First-principles data

* ordered Sn₀.₂₅Ge₀.₇₅O₂ [R3̄, #148]: PBEsol (remark: doubtful) m_h* (harmonic average over directions) 2.683 mₑ